First-principles data

formula	symmetry	system	method	out-of-plane strain normal to (0001) [%]
LuLaRu6Si4	#191	-1% (0001) biaxial strain	DFT (r2SCAN)	0.878